amorphous In-Ga-Zn-O (In:Ga:Zn = 1:3:6), O atom (neighbours Ga at 1.85 Å (which has 4 O), Ga at 1.85 Å (4 O), Zn at 2.02 Å (3 O); 3.46 Å from the defect) at an O vacancy (charge 0; the missing O was bonded to 1 Ga and 2 Zn; nearest metals Ga at 1.5 Å, Zn at 1.6 Å, Zn at 2.6 Å, Ga at 2.9 Å and Zn at 3.7 Å), 1 eV broadening, energies calibrated against the measured ZnO peak; LAK with a full core hole on r2SCAN geometries (remark: such values missed their lab check; a learned potential made the glass; includes a lasting rearrangement of the glass); E_onset (O K-edge, σ = 0.25 Mb) 532.30 eV; center of mass of the O K-edge XAS spectrum between 528 and 548 eV 538.77 eV; 1st peak energy in O K-XANES (of 3 peaks) 534.5 eV; position of the 2nd of 3 oxygen K-edge absorption peaks 537.3 eV; O K-edge absorption peak energy (3rd of 3 peaks) 547.1 eV
InGaZnO₄ quenched into the amorphous state at 270 K ps⁻¹, O atom (neighbours Ga at 1.84 Å (which has 4 O), Ga at 1.95 Å (5 O), In at 2.13 Å (5 O)), sample 3, generated by quenching, no defect introduced, smeared by 1 eV, energy axis anchored to the peak position measured for ZnO; r2SCAN with half a core hole (remark: such values missed their lab check; a learned potential made the glass); E_onset (O K-edge, σ = 0.25 Mb) 532.13 eV; center of mass of the O K-edge XAS spectrum between 528 and 548 eV 539.10 eV; 1st peak energy in O K-XANES (of 4 peaks) 534.0 eV; position of the 2nd of 4 oxygen K-edge absorption peaks 535.5 eV; O K-edge absorption peak energy (3rd of 4 peaks) 537.4 eV; oxygen K-edge absorption peak energy (4th of 4 peaks) 545.0 eV
amorphous oxide of In and Ga in the atomic ratio 1:1, O atom (neighbours Ga at 1.83 Å (which has 4 O), In at 2.14 Å (4 O), In at 2.17 Å (6 O); 2.18 Å from the defect) at an O vacancy (charge +2; the missing O was bonded to 1 In and 2 Ga; nearest metals Ga at 2.3 Å, Ga at 2.3 Å, Ga at 2.6 Å, Ga at 2.8 Å and In at 3.1 Å), 1 eV broadening, energies calibrated against the measured ZnO peak; r2SCAN with a full core hole (remark: such values missed their lab check; a learned potential made the glass); E_onset (O K-edge, σ = 0.25 Mb) 532.01 eV; center of mass of the O K-edge XAS spectrum between 528 and 548 eV 538.23 eV; 1st peak energy in O K-XANES (of 4 peaks) 533.4 eV; position of the 2nd of 4 oxygen K-edge absorption peaks 537.3 eV; O K-edge absorption peak energy (3rd of 4 peaks) 539.5 eV; oxygen K-edge absorption peak energy (4th of 4 peaks) 543.7 eV
amorphous In-Ga-Zn-O (In:Ga:Zn = 2:1:1), O atom (neighbours Ga at 1.85 Å (which has 4 O), Zn at 1.87 Å (3 O), Zn at 2.00 Å (5 O)), sample 2, generated by quenching, no defect introduced, smeared by 1 eV, energy axis anchored to the peak position measured for ZnO; r2SCAN with half a core hole (remark: such values missed their lab check; a learned potential made the glass); E_onset (O K-edge, σ = 0.25 Mb) 531.66 eV; center of mass of the O K-edge XAS spectrum between 528 and 548 eV 538.87 eV; 1st peak energy in O K-XANES (of 4 peaks) 533.7 eV; position of the 2nd of 4 oxygen K-edge absorption peaks 535.5 eV; O K-edge absorption peak energy (3rd of 4 peaks) 538.5 eV; oxygen K-edge absorption peak energy (4th of 4 peaks) 541.7 eV
amorphous oxide of In and Zn in the atomic ratio 1:1, O atom (neighbours Zn at 1.95 Å (which has 5 O), Zn at 1.98 Å (4 O), Zn at 2.07 Å (5 O), In at 2.24 Å (6 O)), sample 2, generated by quenching, no defect introduced, smeared by 1 eV, energy axis anchored to the peak position measured for ZnO; r2SCAN with half a core hole (remark: such values missed their lab check; a learned potential made the glass); E_onset (O K-edge, σ = 0.25 Mb) 531.92 eV; center of mass of the O K-edge XAS spectrum between 528 and 548 eV 538.58 eV; 1st peak energy in O K-XANES (of 2 peaks) 534.3 eV; position of the 2nd of 2 oxygen K-edge absorption peaks 536.9 eV
amorphous In-Ga-Zn-O (In:Ga:Zn = 5:1:6), O atom (neighbours Zn at 1.90 Å (which has 4 O), Zn at 1.96 Å (4 O), Zn at 1.98 Å (5 O), Zn at 2.03 Å (4 O)), sample 2, generated by quenching, no defect introduced, smeared by 1 eV, energy axis anchored to the peak position measured for ZnO; r2SCAN with half a core hole (remark: such values missed their lab check; a learned potential made the glass); E_onset (O K-edge, σ = 0.25 Mb) 531.72 eV; center of mass of the O K-edge XAS spectrum between 528 and 548 eV 539.05 eV; 1st peak energy in O K-XANES (of 3 peaks) 534.7 eV; position of the 2nd of 3 oxygen K-edge absorption peaks 536.8 eV; O K-edge absorption peak energy (3rd of 3 peaks) 546.5 eV
amorphous In-Ga-Zn-O (In:Ga:Zn = 4:1:1), O atom (of a hydroxyl; neighbours In at 2.12 Å (which has 5 O), In at 2.21 Å (6 O), Zn at 2.36 Å (5 O); H at 0.984 Å; 0.98 Å from the defect) at interstitial H (charge +1; as a hydroxyl; nearest metals Ga at 2.5 Å, In at 2.5 Å, In at 2.5 Å, Zn at 2.7 Å and In at 3.3 Å), 1 eV broadening, energies calibrated against the measured ZnO peak; LAK with a full core hole on r2SCAN geometries (remark: such values missed their lab check; a learned potential made the glass); E_onset (O K-edge, σ = 0.25 Mb) 533.24 eV; center of mass of the O K-edge XAS spectrum between 528 and 548 eV 539.34 eV; 1st peak energy in O K-XANES (of 3 peaks) 534.8 eV; position of the 2nd of 3 oxygen K-edge absorption peaks 536.7 eV; O K-edge absorption peak energy (3rd of 3 peaks) 542.9 eV
amorphous In-Ga-Zn-O (In:Ga:Zn = 3:1:1), hydroxyl's O at interstitial H (charge +1); r2SCAN with a full core hole (remark: such values missed their lab check; a learned potential made the glass; some sites include a lasting rearrangement of the glass); mean O K-edge absorption onset over 16 sites (cross-section threshold 0.25 Mb, 1 eV broadening, calibrated to the measured ZnO peak) 533.24 eV; O K-edge XANES onset energy (minimum across 16 sites, 0.25 Mb cross-section criterion, 1 eV broadening, energy scale aligned with the measured ZnO peak) 532.61 eV; O K-edge onset (σ = 0.25 Mb, 1 eV broadening, calibrated to expt. ZnO peak, max. of 16 sites) 534.00 eV; standard deviation (1σ) of the O K-edge absorption onset over 16 sites 0.37 eV; mean O K-edge centroid energy for 16 sites (528–548 eV window, 1 eV broadening, calibrated against the experimental ZnO peak) 539.22 eV; normalized first moment of the O K-edge XAS over 528–548 eV (1 eV broadening, energy axis aligned to the experimental ZnO peak, lowest of 16 sites) 538.78 eV
amorphous In-Ga-Zn oxide (In:Ga:Zn = 1:2:1), O atom (neighbours Ga at 1.77 Å (which has 4 O), Zn at 2.01 Å (5 O), In at 2.06 Å (6 O)), defect-free, quenched sample 4, 1 eV broadening, energy scale calibrated to ZnO's measured peak; r2SCAN with a full core hole (remark: such values missed their lab check; a learned potential made the glass); E_onset (O K-edge, σ = 0.25 Mb) 531.98 eV; center of mass of the O K-edge XAS spectrum between 528 and 548 eV 538.60 eV; 1st peak energy in O K-XANES (of 5 peaks) 533.7 eV; position of the 2nd of 5 oxygen K-edge absorption peaks 535.1 eV; O K-edge absorption peak energy (3rd of 5 peaks) 539.2 eV; oxygen K-edge absorption peak energy (4th of 5 peaks) 542.3 eV
amorphous In-Ga-Zn-O (In:Ga:Zn = 1:3:2), O atom (neighbours Ga at 1.82 Å (which has 4 O), Ga at 1.84 Å (4 O), Zn at 2.25 Å (5 O), Zn at 2.41 Å (5 O)), sample 2, generated by quenching, no defect introduced, smeared by 1 eV, energy axis anchored to the peak position measured for ZnO; r2SCAN with a full core hole (remark: such values missed their lab check; a learned potential made the glass); E_onset (O K-edge, σ = 0.25 Mb) 532.62 eV; center of mass of the O K-edge XAS spectrum between 528 and 548 eV 538.57 eV; 1st peak energy in O K-XANES (of 3 peaks) 535.6 eV; position of the 2nd of 3 oxygen K-edge absorption peaks 538.0 eV; O K-edge absorption peak energy (3rd of 3 peaks) 546.9 eV
amorphous In-Ga-Zn oxide (In:Ga:Zn = 1:1:2), O atom (neighbours Zn at 1.94 Å (which has 4 O), Zn at 2.02 Å (4 O), Zn at 2.05 Å (4 O), In at 2.14 Å (6 O)), defect-free, quenched sample 4, 1 eV broadening, energy scale calibrated to ZnO's measured peak; LAK with a full core hole on r2SCAN geometries (remark: such values missed their lab check; a learned potential made the glass); E_onset (O K-edge, σ = 0.25 Mb) 532.21 eV; center of mass of the O K-edge XAS spectrum between 528 and 548 eV 538.37 eV; 1st peak energy in O K-XANES (of 3 peaks) 534.1 eV; position of the 2nd of 3 oxygen K-edge absorption peaks 538.9 eV; O K-edge absorption peak energy (3rd of 3 peaks) 541.7 eV
amorphous In-Ga-Zn oxide (In:Ga:Zn = 3:1:2), O atom (neighbours Ga at 1.91 Å (which has 4 O), In at 2.14 Å (5 O), In at 2.14 Å (5 O); 2.58 Å from the defect) at an O vacancy (charge +2; the missing O was bonded to 3 In; nearest metals In at 2.1 Å, In at 2.2 Å, In at 2.6 Å, In at 2.7 Å and Zn at 3.6 Å), 1 eV broadening, energy scale calibrated to ZnO's measured peak; r2SCAN with half a core hole (remark: such values missed their lab check; a learned potential made the glass); E_onset (O K-edge, σ = 0.25 Mb) 531.68 eV; center of mass of the O K-edge XAS spectrum between 528 and 548 eV 538.40 eV; 1st peak energy in O K-XANES (of 3 peaks) 533.9 eV; position of the 2nd of 3 oxygen K-edge absorption peaks 536.7 eV; O K-edge absorption peak energy (3rd of 3 peaks) 541.2 eV
amorphous oxide of In and Zn in the atomic ratio 1:3, O atom (neighbours Zn at 1.89 Å (which has 4 O), Zn at 1.94 Å (4 O), Zn at 1.98 Å (4 O), Zn at 2.08 Å (4 O)), sample 2, generated by quenching, no defect introduced, smeared by 1 eV, energy axis anchored to the peak position measured for ZnO; r2SCAN with half a core hole (remark: such values missed their lab check; a learned potential made the glass); E_onset (O K-edge, σ = 0.25 Mb) 532.13 eV; center of mass of the O K-edge XAS spectrum between 528 and 548 eV 538.96 eV; 1st peak energy in O K-XANES (of 3 peaks) 534.9 eV; position of the 2nd of 3 oxygen K-edge absorption peaks 537.7 eV; O K-edge absorption peak energy (3rd of 3 peaks) 544.8 eV
amorphous Ga2O3, random O atom, defect-free; r2SCAN with a full core hole (remark: such values missed their lab check; a learned potential made the glass); mean O K-edge absorption onset over 32 sites (cross-section threshold 0.25 Mb, 1 eV broadening, calibrated to the measured ZnO peak) 532.89 eV; O K-edge XANES onset energy (minimum across 32 sites, 0.25 Mb cross-section criterion, 1 eV broadening, energy scale aligned with the measured ZnO peak) 532.25 eV; O K-edge onset (σ = 0.25 Mb, 1 eV broadening, calibrated to expt. ZnO peak, max. of 32 sites) 533.82 eV; standard deviation (1σ) of the O K-edge absorption onset over 32 sites 0.32 eV; mean O K-edge NEXAFS onset of the 28 sites having 3 Ga as bonded neighbours (threshold of 0.25 Mb, spectra broadened by 1 eV and calibrated to the experimental peak of ZnO) 532.91 eV; mean O K-edge NEXAFS onset of the 4 sites having 4 Ga as bonded neighbours (threshold of 0.25 Mb, spectra broadened by 1 eV and calibrated to the experimental peak of ZnO) 532.79 eV
amorphous oxide of In and Ga in the atomic ratio 3:1, O atom (neighbours Ga at 1.82 Å (which has 4 O), In at 2.13 Å (6 O), In at 2.28 Å (6 O)), sample 3, generated by quenching, no defect introduced, smeared by 1 eV, energy axis anchored to the peak position measured for ZnO; LAK with a full core hole on r2SCAN geometries (remark: such values missed their lab check; a learned potential made the glass); E_onset (O K-edge, σ = 0.25 Mb) 531.91 eV; center of mass of the O K-edge XAS spectrum between 528 and 548 eV 538.40 eV; 1st peak energy in O K-XANES (of 2 peaks) 534.1 eV; position of the 2nd of 2 oxygen K-edge absorption peaks 537.2 eV
amorphous In-Ga-Zn-O (In:Ga:Zn = 2:2:1), O atom (neighbours Zn at 1.91 Å (which has 4 O), Zn at 1.98 Å (3 O), In at 2.11 Å (6 O)), sample 3, generated by quenching, no defect introduced, smeared by 1 eV, energy axis anchored to the peak position measured for ZnO; r2SCAN with a full core hole (remark: such values missed their lab check; a learned potential made the glass); E_onset (O K-edge, σ = 0.25 Mb) 531.30 eV; center of mass of the O K-edge XAS spectrum between 528 and 548 eV 538.36 eV; 1st peak energy in O K-XANES (of 3 peaks) 533.3 eV; position of the 2nd of 3 oxygen K-edge absorption peaks 536.8 eV; O K-edge absorption peak energy (3rd of 3 peaks) 544.1 eV
amorphous In-Ga-Zn-O (In:Ga:Zn = 5:1:3), O atom (neighbours In at 2.10 Å (which has 5 O), In at 2.11 Å (6 O), In at 2.15 Å (6 O)), sample 1, generated by quenching, no defect introduced, smeared by 1 eV, energy axis anchored to the peak position measured for ZnO; LAK with a full core hole on r2SCAN geometries (remark: such values missed their lab check; a learned potential made the glass); E_onset (O K-edge, σ = 0.25 Mb) 531.20 eV; center of mass of the O K-edge XAS spectrum between 528 and 548 eV 538.19 eV; 1st peak energy in O K-XANES (of 4 peaks) 532.8 eV; position of the 2nd of 4 oxygen K-edge absorption peaks 534.4 eV; O K-edge absorption peak energy (3rd of 4 peaks) 537.4 eV; oxygen K-edge absorption peak energy (4th of 4 peaks) 544.7 eV
amorphous In-Ga-Zn-O (In:Ga:Zn = 10:1:1), hydroxyl's O at interstitial H (charge +1); LAK with a full core hole on r2SCAN geometries (remark: such values missed their lab check; a learned potential made the glass; some sites aren't minima in HSE06; some sites include a lasting rearrangement of the glass); mean O K-edge absorption onset over 15 sites (cross-section threshold 0.25 Mb, 1 eV broadening, calibrated to the measured ZnO peak) 533.35 eV; O K-edge XANES onset energy (minimum across 15 sites, 0.25 Mb cross-section criterion, 1 eV broadening, energy scale aligned with the measured ZnO peak) 532.86 eV; O K-edge onset (σ = 0.25 Mb, 1 eV broadening, calibrated to expt. ZnO peak, max. of 15 sites) 533.80 eV; standard deviation (1σ) of the O K-edge absorption onset over 15 sites 0.28 eV; mean O K-edge NEXAFS onset of the 4 sites having 2 In as bonded neighbours (threshold of 0.25 Mb, spectra broadened by 1 eV and calibrated to the experimental peak of ZnO) 533.26 eV; average O K-edge XAS onset for the 4 atoms with 2 In and 1 Zn nearest neighbors (σ_abs = 0.25 Mb, 1 eV broadening, calibrated against the measured peak of ZnO) 533.55 eV
amorphous In-Ga-Zn-O (In:Ga:Zn = 2:1:2), O atom (neighbours Ga at 1.85 Å (which has 5 O), In at 2.08 Å (5 O), In at 2.24 Å (6 O), Zn at 2.31 Å (5 O)), sample 2, generated by quenching, no defect introduced, smeared by 1 eV, energy axis anchored to the peak position measured for ZnO; r2SCAN with a full core hole (remark: such values missed their lab check; a learned potential made the glass); E_onset (O K-edge, σ = 0.25 Mb) 531.82 eV; center of mass of the O K-edge XAS spectrum between 528 and 548 eV 538.74 eV; 1st peak energy in O K-XANES (of 3 peaks) 533.5 eV; position of the 2nd of 3 oxygen K-edge absorption peaks 535.2 eV; O K-edge absorption peak energy (3rd of 3 peaks) 539.5 eV
amorphous form of In₂O₃, O atom (neighbours In at 2.08 Å (which has 5 O), In at 2.14 Å (6 O), In at 2.18 Å (6 O), In at 2.41 Å (6 O)), sample 1, generated by quenching, no defect introduced, smeared by 1 eV, energy axis anchored to the peak position measured for ZnO; r2SCAN with a full core hole (remark: such values missed their lab check; a learned potential made the glass); E_onset (O K-edge, σ = 0.25 Mb) 531.92 eV; center of mass of the O K-edge XAS spectrum between 528 and 548 eV 537.64 eV; 1st peak energy in O K-XANES (of 2 peaks) 533.9 eV; position of the 2nd of 2 oxygen K-edge absorption peaks 538.7 eV